First-principles data

With HSE06 on r2SCAN geometries, we obtain for InAlP2 in the P-4m2 structure with 6.25% substitution of In by Sn (6.8×10²⁰ cm⁻³) (ordered alloy phase, periodic dopants in the neutral charge state, undoped r2SCAN lattice vectors, spin-orbit effects omitted) (remark: not checked against measurements; a negative gap means that bands overlap; its carriers are neither clearly free nor bound) a calculated gap between the doped cell's filled and empty bands (at the sampled k-points) of -0.010 eV.
Calculations on As-site-doped InAs (F-43m) with 5.6×10²⁰ Cl atoms per cm³ (3.12% of that sublattice) (periodic array of neutral dopants, at the undoped r2SCAN+rVV10 lattice, site symmetry mm2, no spin-orbit coupling) with LAK on r2SCAN geometries (remark: not checked against measurements; the host is distorted throughout the cell; other states lie between the host-like edges) yield a calculated gap between the doped cell's filled and empty bands (at the sampled k-points) of 0.735 eV.
With LAK on r2SCAN geometries, we obtain for 4H-SiC:Mn (P63mc, [Mn] = 3.0×10²¹ cm⁻³, 6.25% of C sites) (neutral dopants in a periodic cell, on a hexagonal site adjacent to 4 Si, pure-host r2SCAN lattice, site symmetry m, spin-orbit coupling excluded) (remark: not checked against measurements; another form is close in energy, and other methods may prefer it) a calculated gap between the doped cell's filled and empty bands (at the sampled k-points) of 0.377 eV.
With HSE06 on r2SCAN geometries, we obtain for the Fd-3m germanium host with selenium impurities at 3.12% occupancy of the Ge site (1.4×10²¹ cm⁻³) (periodic dopants in charge state q = 0, undoped lattice parameters from r2SCAN, w/o SOC, CB edge taken as E_c(L)) (remark: not checked against measurements; a negative gap means that bands overlap; its carriers are neither clearly free nor bound) a calculated gap between the doped cell's filled and empty bands (at the sampled k-points) of -0.196 eV.
With LAK on r2SCAN geometries, we obtain for MgZnO2 (Pmc21) with Sb on 12.5% of the Mg sites (2.6×10²¹ cm⁻³) (ordered alloy, periodic array of neutral dopants, at the undoped r2SCAN lattice, site symmetry m, no spin-orbit coupling) (remark: not checked against measurements; the host is distorted throughout the cell; another form is close in energy, and other methods may prefer it) a calculated gap between the doped cell's filled and empty bands (at the sampled k-points) of 0.602 eV.
With HSE06 on r2SCAN geometries, we obtain for InGaZnO4:Te (R3m, 11.1% substitution on the Ga site, [Te] = 1.4×10²¹ cm⁻³) (Ga and Zn on separate crystal planes, periodically arranged neutral dopants, cell fixed to the undoped r2SCAN one, site point group m, spin-orbit interaction omitted) (remark: not checked against measurements; another form is close in energy, and other methods may prefer it) a calculated gap between the doped cell's filled and empty bands (at the sampled k-points) of 1.343 eV.
Calculations on 2H-MoSe2:Fe (P63/mmc, [Fe] = 6.7×10²⁰ cm⁻³, 4.17% of Mo sites) (layered bulk, q = 0 dopants in a periodic supercell, cell fixed at the host r2SCAN+rVV10 lattice, dopant site mm2, spin-orbit coupling not included) with r2SCAN on r2SCAN+rVV10 geometries (remark: not checked against measurements; another form is close in energy, and other methods may prefer it; other states lie between the host-like edges) yield a calculated gap between the doped cell's filled and empty bands (at the sampled k-points) of 0.263 eV.
With TASK on r2SCAN geometries, we obtain for 4H-SiC:Pb (P63mc, [Pb] = 3.0×10²¹ cm⁻³, 6.25% of Si sites) (periodic supercell, dopant charge state q = 0, h site next to 4 C, undoped r2SCAN cell parameters, site point group 3m, SOC not included) (remark: not checked against measurements; another form is close in energy, and other methods may prefer it) a calculated gap between the doped cell's filled and empty bands (at the sampled k-points) of 2.493 eV.
With r²SCAN, we obtain for crystalline InAs (F-43m) containing 6.25 N_As impurities per hundred As sites (1.1×10²¹ cm⁻³) (periodically repeated neutral impurity, at the pure host's r2SCAN+rVV10 lattice constants, SOC not included) (remark: not checked against measurements; the doped cell's gap is inverted; the doped cell is a semimetal) a calculated gap between the doped cell's filled and empty bands (at the sampled k-points) of 0.000 eV.
With TASK on r2SCAN geometries, we obtain for Se-substituted In2O3 (Ia-3, 2.08% of O atoms replaced, dopant density 9.5×10²⁰ cm⁻³) (periodic dopants in charge state q = 0, undoped lattice parameters from r2SCAN, w/o SOC) (remark: not checked against measurements; other states lie between the host-like edges) a calculated gap between the doped cell's filled and empty bands (at the sampled k-points) of 1.964 eV.
Calculations on MgZnO2 (Pmc21) with Mo on 12.5% of the Mg sites (2.6×10²¹ cm⁻³) (ordered alloy, periodic array of neutral dopants, at the undoped r2SCAN lattice, site symmetry 1, no spin-orbit coupling) with HSE06 on r2SCAN geometries (remark: not checked against measurements; the host is distorted throughout the cell; another form is close in energy, and other methods may prefer it) yield a calculated gap between the doped cell's filled and empty bands (at the sampled k-points) of 1.604 eV.